Calculated properties

* aqueous [Ce(C3H2O4)(OH)(H2O)4]⁺, distorted pentagonal bipyramidal, singlet, ligand bound by 2 carboxyl O; ligand, in any protonation state: malonate: B3LYP-D4/C-PCM with no outer waters shortest Ce–O(carboxyl) bond length 2.245 angstrom, largest distance from Ce to a coordinated carboxyl O atom 2.250 angstrom, r(Ce-OH) 2.080 angstrom, min. Ce–water bond length 2.505 angstrom, largest Ce–O<sub>w</sub> bond distance 2.543 angstrom